Task: estimate the MACE-MPA-0 (machine-learned potential) result for a substitutional antimony impurity at the lead site in tetragonal La2PbS4 (space group I-42d, #122) (1 of 4 replaced).
Answer: substitution energy 1.47 eV

Q: What does PET-OMat-S (machine-learned potential) give for a substitutional vanadium impurity at the hafnium site in trigonal HfTi2MoN4 (space group P3m1, #156) (1 of 4 replaced)?
A: The substitution energy is 0.78 eV.

Q: What does DFT (PBEsol) give for a substitutional lead impurity at the calcium site in perovskite CaNiH3 (1 of 8 replaced) (remark: doubtful)?
A: The substitution energy is 3.16 eV.

Task: estimate the DFT (PBE) result for a substitutional tungsten impurity at the tantalum site in orthorhombic ordered LiTa0.5Nb0.5O3 (space group Amm2, #38) (1 of 4 replaced).
Answer: substitution energy 3.18 eV

Task: estimate the DFT (PBE) result for a substitutional gallium impurity at the germanium site in tetragonal WGeSi (space group I4mm, #107) (1 of 9 replaced).
Answer: substitution energy -0.22 eV

Task: estimate the MACE-MPA-0 (machine-learned potential) result for a substitutional iron impurity at the gallium site (site 1 of 2) in trigonal Ga2AlP3 (space group P3m1, #156) (1 of 8 replaced).
Answer: substitution energy 1.38 eV

Task: estimate the DFT (PBE) result for a substitutional copper impurity at the cadmium site (site 2 of 2) in tetragonal ordered Cd0.5Mg0.25Zn0.25Te (space group I-4, #82) (1 of 8 replaced).
Answer: substitution energy 1.44 eV

Q: What does PET-OMAD-S (machine-learned potential) give for a substitutional vanadium impurity at the tungsten site in orthorhombic WO3 (tungsten trioxide) (space group Cmcm, #63) (1 of 8 replaced) (remark: doubtful: the cells may differ in a second way, such as a distortion that only some of them made, so their differences needn't come from the stated change)?
A: The substitution energy is 1.26 eV.